diamond cubic Si (space group No. 227), Ge–C defect pair (Ge_{Si}–C_{i}), charge -1, spin 1/2, about Cs symmetry, nucleus: Si with 1 C at 1.80 Å and 3 Si at 2.32 to 2.44 Å, 2.72 Å from the atom with the most spin; PBEsol on HSE06 geometries; net spin on the atom (in its Voronoi cell): 0.020 electrons